Calculated properties

Formula, Symmetry, System, Method, Result
rhombohedral Cr2 Ti3, "R-3m, rhombohedral", -, r²SCAN, "density 5.654 g/cm3; mean distance to the closest neighbouring atom 2.476 Å; length of lattice vector a 4.344 Å; c 13.35 Å; ⟨d_NN⟩ (Cr site, 8-fold coordination) 2.600 Å"
K2Na2MgZn3P4, Fmm2, -, HSE, Voigt–Reuss–Hill shear modulus 20.62 GPa; isotropic Young's modulus in the Voigt–Reuss–Hill (VRH) scheme 50.39 GPa; Γ-point frequency of the computational cell's topmost phonon branch 339.2 cm^-1; ΔH_mix relative to KNaMg2P2 (P4mm) and KNaZn2P2 (P4mm) -0.701 meV per atom; Voigt-Reuss-Hill Poisson ratio ν_VRH 0.222; polycrystalline longitudinal sound velocity 4.415 km s⁻¹
hexagonal Co1 Cu2 Sn2, "P-6m2, hexagonal", -, SOGGA, density of states N(E) averaged over approximately E_F ± 0.2 eV 0.377 states/eV per atom
tetragonal Ni1 Pd1 Sn4, "P4/mmm, tetragonal", on the lattice of PdAuSn4, HSE, calculated energy band gap 0.00 eV